Computed values

| compound | case | theory | remark | ε(-1/-2) − E_VBM, Al0.5Ga0.5N [eV] | depth of the (-1/-2) level below the Al0.5Ga0.5N conduction band minimum [eV] | ε(-2/-3) − E_VBM, GaN [eV] | depth of the (-2/-3) level below the GaN conduction band minimum [eV] | ε(-2/-3) − E_VBM, Al0.5Ga0.5N [eV] | depth of the (-2/-3) level below the Al0.5Ga0.5N conduction band minimum [eV] |
|---|---|---|---|---|---|---|---|---|---|
| a Ga vacancy near the interface of pseudomorphic Al0.5Ga0.5N on GaN(0001) | 3.6 Å into the GaN from interface 1, the Ga face, (0001), of GaN against Al0.5Ga0.5N, at a site bonded to 4 N | HSE06 | one site in one model; this method missed its lab check | 2.23 | 1.91 | 2.21 | 1.00 | 2.64 | 1.51 |